r2SCAN predicts that orthorhombic SnGe5 in Imm2, orthorhombic ((010) plane strained biaxially by +1.5%) has a lattice constant a of 4.179 Å, a unit cell dimension b of 12.28 Å, a lattice parameter c of 5.922 Å, a ρ of 5.266 g/cc, an average nearest-neighbor distance of 2.499 Å and a d_min(Ge–first shell) of 2.470 Å.
r2SCAN predicts that cubic Cr3W5 in Im-3m, cubic has a ρ of 15.60 g/cc, an average nearest-neighbor distance of 2.649 Å, a lattice constant a of 6.118 Å and a mean distance d_avg of the 8 nearest atoms from the Cr site of 2.649 Å.
r2SCAN+D3(BJ) gives rhombohedral HgGaSSe in R3m, rhombohedral a lattice constant a of 3.728 Å, a lattice parameter c of 47.37 Å, a ρ of 6.663 g/cc and an average nearest-neighbor distance of 2.487 Å.
SCAN+rVV10 predicts that Be2Ge2PAs3 in C2 has a CBM effective mass of 0.32 m_e.
SevenNet-0 (machine-learned potential) predicts that cubic MgSiF6 in Fm-3m, cubic has a bulk modulus of 88 GPa.
r2SCAN predicts that trigonal Ga4N3As in P3m1, trigonal has a V/N of 13.8 A^3/atom.
WC predicts that Nb2Ni2GeSi in P4mm (remark: doubtful: it includes the strain energy of another functional's geometry) has a formation energy from the elements of -0.62 eV atom⁻¹.
PET-OMAD-S (machine-learned potential) gives SeO2 in P212121 (remark: without LO-TO splitting) a maximum zone-center phonon frequency (no LO-TO splitting) of 921 1/cm.
WC gives monoclinic BaSrAg2S2Se in Cm, monoclinic (at 3 GPa) a calculated band gap of 0.87 eV.
r2SCAN+rVV10 predicts that YScSeS in Cm has a density of states within about 0.4 eV of the Fermi energy of 0.297 states/eV per atom and a Sc2SeS–Y2SeS mixing energy (R3m endmembers as reference) of 18.11 meV atom⁻¹.
PET-OMat-S (machine-learned potential) predicts that Y3Sb2Se in C2/m has a V/N of 28.0 A^3/atom.
MACE-MPA-0 (machine-learned potential) predicts that tetragonal RhCd2 in P4/mmm, tetragonal has a bulk modulus of 70 GPa.